Simulation summary

The recoil ejection of O from the surface of bare bixbyite In2O3(111) (kick 25° from the outward normal at a random open azimuth to the O atom, which has 3 O-In bonds to the surface and is outermost, 1.78 nm² cell at 0 K) was studied in r2SCAN molecular dynamics (remark: not checked against measurements; not converged with the k-mesh), where its minimum recoil energy for ejection equals 6.83 eV and its threshold recoil energy / frozen-atom removal energy equals 1.14. The recoil ejection of F from the surface of GaN(0001) partially F-terminated, 3 F to every 4 top-layer Ga (F knocked outward at 0° to the surface normal, no atom higher, 1 F-Ga bond to the substrate, 1.05 nm² supercell at 0 K) was studied in r2SCAN molecular dynamics (remark: not checked against measurements), where its minimum recoil energy for ejection equals 5.73 eV and its threshold recoil energy / frozen-atom removal energy equals 1.03. The recoil ejection of Sn from the surface of bare rutile SnO2(110) (kick along the outward normal to the Sn atom, which has 5 Sn-O bonds to the surface and lies 1.59 Å below the highest atom, 1.29 nm² cell at 0 K) was studied in r2SCAN molecular dynamics (remark: not checked against measurements), where its minimum recoil energy for ejection equals 15.4 eV and its threshold recoil energy / frozen-atom removal energy equals 1.04. Within r2SCAN molecular dynamics, the recoil ejection of H2O from the surface of non-crystalline Al₂O₃ with OH, in reconstructed form (whole H₂O group kicked along the outward surface normal, 1 O–Al bond to the surface, group's O atom 1.98 Å below the topmost atom, 1.11 nm² cell, 0 K) (remark: not checked against measurements; may be off, as the trajectory didn't conserve energy well; a learned potential made the glass; the threshold for a recoil of one of its atoms alone could be quite different) is found to have a minimum recoil energy for ejection of 1.92 eV and a threshold recoil energy / frozen-atom removal energy of 1.03. The recoil ejection of MoO2 from the surface of monolayer of MoS2, then modified (S replaced by O: 2.9 per nm²) (kick along the outward normal to the group MoO2 as a whole with ligands that it shared with its neighbours, which has 4 Mo-S and 4 O-Mo bonds to the surface and whose Mo lies 1.66 Å below the highest atom, 1.40 nm² cell at 0 K) was studied in r2SCAN molecular dynamics (remark: not checked against measurements; it probably has to squeeze past another atom; the threshold for a recoil of one of its atoms alone could be quite different), where its minimum recoil energy for ejection equals 18.7 eV and its threshold recoil energy / frozen-atom removal energy equals 1.10. Within r2SCAN molecular dynamics, the recoil ejection of GaCl from the surface of reconstructed amorphous InGaZnO₄ with OH, plus 1.7 HCl per nm² (outward momentum normal to the surface imparted to the entire GaCl moiety, attached via 3 Ga–O bonds with its Ga lying 1.71 Å beneath the topmost atom, 1.16 nm² simulation cell, 0 K) (remark: not checked against measurements; may be off, as the trajectory didn't conserve energy well; a learned potential made the glass; the threshold for a recoil of one of its atoms alone could be quite different) is found to have a minimum recoil energy for the Ga to leave as GaCl(OH)₂ of 8.81 eV. Within r2SCAN molecular dynamics, the recoil ejection of Cl from the surface of bare p(2×2) buckled-dimer (100) surface of silicon modified by adding 10.2 chlorine atoms per square nanometer (Cl knocked outward at 0° to the surface normal, no atom higher, 1 Cl-Si bond to the substrate, 1.18 nm² supercell at 0 K) (remark: this method missed its lab check on differences between elements' cohesive energies; may be off, as the trajectory didn't conserve energy well) is found to have a minimum recoil energy for the Cl to leave as Cl₃Si of 3.67 eV. The recoil ejection of H2O from the surface of fluorinated monoclinic HfO2(001), with 7.6 bridging F per nm², then modified (added HF: 5.7 per nm²) (kick along the outward normal to the group H2O as a whole, which has 1 O-Hf bond to the surface and whose O lies 0.31 Å below the highest atom, 1.06 nm² cell at 0 K) was studied in r2SCAN molecular dynamics (remark: not checked against measurements; may be off, as the trajectory didn't conserve energy well; the threshold for a recoil of one of its atoms alone could be quite different), where its minimum recoil energy for ejection equals 1.50 eV and its threshold recoil energy / frozen-atom removal energy equals 0.85. Within r2SCAN molecular dynamics, the recoil ejection of Cl from the surface of Si₀.₅Ge₀.₅(100)-(2×1) with one H on each dimer atom, then H replaced by Cl at 1.6 per nm² (Cl knocked outward at 0° to the surface normal, no atom higher, 1 Cl-Si bond to the substrate, 1.22 nm² supercell at 0 K) (remark: not checked against measurements) is found to have a minimum recoil energy for ejection of 4.89 eV and a threshold recoil energy / frozen-atom removal energy of 1.17. Within r2SCAN molecular dynamics, the recoil ejection of MoN from the surface of initially bare Mo(110), then modified (added N: 4.8 per nm²) (kick along the outward normal to the group MoN as a whole with ligands that it shared with its neighbours, which has 10 Mo-Mo, 1 Mo-N and 2 N-Mo bonds to the surface and whose Mo lies 0.94 Å below the highest atom, 0.84 nm² cell at 0 K) (remark: this method missed its lab check on differences between elements' cohesive energies; the threshold for a recoil of one of its atoms alone could be quite different) is found to have a threshold recoil energy (at which the Mo leaves as Mo) of 10.7 eV. Within r2SCAN molecular dynamics, the recoil ejection of Zr from the surface of clean (-111) surface of monoclinic ZrO₂ (T = 0 K, cell area A = 1.33 nm², outward recoil ⊥ surface, Zr bound to 6 substrate O atoms, height −0.90 Å relative to the topmost atom) (remark: not checked against measurements; may be off, as the trajectory didn't conserve energy well; the free atom's calculated spin isn't the real one's; it passes close to another atom) is found to have a minimum recoil energy for the Zr to leave as ZrO₂ of 17.7 eV. Within r2SCAN molecular dynamics, the recoil ejection of Ta from the surface of bare TaC(100) (kick along the outward normal to the Ta atom, which has 5 Ta-C bonds to the surface and lies 0.18 Å below the highest atom, 0.79 nm² cell at 0 K) (remark: not checked against measurements) is found to have a minimum recoil energy for ejection of 14.3 eV and a threshold recoil energy / frozen-atom removal energy of 1.11. The recoil ejection of WH from the surface of initially adsorbate-free W(110) slab with H added at an areal density of 28.3 nm⁻² (kick away from the surface along its normal, on WH as a whole, 10 W-W and 4 W-H anchoring bonds, W 1.73 Å below the topmost atom, 0.85 nm² cell, 0 K) was studied in r2SCAN molecular dynamics (remark: this method missed its lab check on differences between elements' cohesive energies; it probably has to squeeze past another atom), where its minimum recoil energy for the W to leave as WH₄ equals 11.0 eV.